First-principles data

O<sub>3</sub>* → O<sub>2</sub>* + O* on Ru(0001) precovered with 5.9 Cl/nm², supercell area of 1.02 nm² / harmonic transition-state theory on optB88-vdW//rev-vdW-DF2 (remark: the same calculation in rev-vdW-DF2 missed its lab check on clean surfaces' barriers; no saddle, as the path falls straight to the products) / log10 of the reverse rate constant in s⁻¹ at 300 °C, per site at unit coverages -10.9 / log10(s<sub>r</sub>) at 300 °C, with s<sub>r</sub> the reactive sticking coefficient without blocking by the layer 0.0
clean Si(001)-(2×1) with a top layer of Ge, neutral Bi atom on Si's site, 2.36 nm² supercell / RPBE//r2SCAN+rVV10 (remark: r2SCAN+rVV10 missed its lab check; may include the trapping of the dopant's carrier; the reference's carrier lies at the surface, so it depends on that one's depth) / layer-9-to-layer-2 segregation energy, negative values favour segregation -0.97 eV / E<sub>seg</sub>, 9th → 3rd layer, between dimer rows (negative if favorable) -0.46 eV / E(layer 3, under a dimer row) − E(layer 9) -0.25 eV / segregation energy to the 4th atomic layer from the 9th, between the dimer rows (negative = energetically favored) -0.39 eV / ΔE(9→4) under a dimer row, negative when favorable -0.22 eV / segregation energy from layer 9 to layer 6, negative if favorable -0.14 eV
α-cristobalite SiO2(101) with 4.9 single silanols per nm², reaction O-Co(EtCp)* + H2O → O-Co(OH)* + EtCpH (co-reactant's ligand exchange; following O-H* + Co(EtCp)2 → O-Co(EtCp)* + EtCpH; the grafted Co is bonded to one O and one OH of the surface), 1.63 nm² cell / r2SCAN+rVV10 / d(Co-O) of the new bond, product 1.83 Å
ordered Hf<sub>0.5</sub>Zr<sub>0.5</sub>O<sub>2</sub> (Pc), point defect N<sub>i</sub>, M<sub>tot</sub> = 1 μ_B at q = 0, M<sub>tot</sub> = 0 μ_B at q = -1 / HSE06 (remark: such values missed their lab check) / relaxation energy in charge state 0, from the equilibrium geometry of charge state -1 1.76 eV / relaxation energy in charge state -1, from the equilibrium geometry of charge state 0 1.67 eV
the aqueous cleavage of the Si-O bond of Si(OSiH3)F2-OSiH3 (a cluster model of SiO2) by acid hydrolysis with H3O⁺, no further explicit waters, etchant at 1 mol/L, associative path / DLPNO-CCSD(T)/CBS//B3LYP-D4 plus ωB97M-V/SMD solvation (remark: this method missed its lab check; the change with temperature is unreliable; with so few waters the barrier may be far off) / log10 of the Eyring rate constant per bond (s⁻¹) at 80 °C and 1 M etchant -4.2 / log10 of the Eyring rate constant per bond (s⁻¹) at 160 °C and 1 M etchant -2.2
short-circuited metal-insulator-metal stack (metal: Al(111), insulator: wurtzite Al<sub>0.67</sub>Sc<sub>0.33</sub>N(0001)), 8 cation planes thick, ordered alloy with zigzag chains of the rarer cation, fcc Al strained to fit the film, abrupt single-domain model, polarized from bottom to top, with one N moved from the film's outermost layer into the electrode at the top interface, one per 55 Å², neutral cell, planes counted from the interface that the polarization points away from / r2SCAN+rVV10 (remark: not checked against measurements; an electrode reconstructed) / N(E<sub>F</sub>) in cation plane 7 0.013 per eV per cation / N(E<sub>F</sub>) in cation plane 8 0.087 per eV per cation
glassy As<sub>2</sub>Se<sub>3</sub>, reaction As-Se + HCl → As-Cl + H-Se of one molecule with one As-Se bond, at one 2.4 Å bond picked as typical, with the attacked As bonded to 3 Se, and the leaving Se to 1 Se and 1 As at an angle of 97° to the bond / PBE0-D3(BJ) on r2SCAN+rVV10 geometries (remark: barely checked against measurements; a learned potential made the glass; other bonds change too; probably about 0.2 eV too low, to judge by coupled cluster on molecules; the highest of 2 saddles) / transition-state energy above the molecule's lowest state beside the bond 1.48 eV
Al(C<sub>2</sub>H<sub>5</sub>)Cl<sub>2</sub>* on Al-terminated D0₂₃ (tI16) ZrAl<sub>3</sub>(110) / detailed balance with unit sticking on optB88-vdW//rev-vdW-DF2 (remark: the same calculation in rev-vdW-DF2 missed its lab check on binding energies) / log10 of the desorption rate constant in s⁻¹ at 200 °C -3.0 / log10 of the desorption rate constant in s⁻¹ at 300 °C 0.6 / log10 of the desorption rate constant in s⁻¹ at 400 °C 3.0
the gas-phase ligand exchange RuHF4 + SiH4 → RuH2F3 + SiH3F / ωB97X-D3(BJ) (remark: a species has a lower, rearranged form; a species is a high-lying doublet, not what would really form) / ΔS of reaction at 1 bar and 298 K 22.9 J/(mol K) / zero-point energy correction to the reaction enthalpy 5.7 kJ/mol
polar orthorhombic (Pca21) Hf0.5Zr0.5O2 with Y on 12.5% of the cation sites and compensating vacancies on 3.12% of the O sites, clamped to the polar phase's (111) plane at -2% biaxial strain, in its own lowest orientation, one quasi-random Hf14Zr14Y4O62 cell / r2SCAN+rVV10 (remark: not checked against measurements) / energy relative to the polar orthorhombic Pca2_1 film -0.2 meV per formula unit
As vacancy near the interface of pseudomorphic In<sub>0.5</sub>Al<sub>0.5</sub>As on In<sub>0.5</sub>Ga<sub>0.5</sub>As(001), 2.2 Å from interface 1 on the In<sub>0.5</sub>Al<sub>0.5</sub>As side, at a site with 2 Al and 2 In nearest neighbours / HSE06 (remark: one site in one model) / integrated spin density in charge state +1 0.00 Bohr magnetons / shortest distance between In atoms on opposite sides of the vacancy, charge state +1 3.07 Å
gas-phase dissociation Nb(O)H(OiPr)2⁻ → NbO(OiPr)2 + H⁻ / ωB97M-V//ωB97X-D3(BJ) (remark: not checked against measurements) / D(0 K) 2.97 eV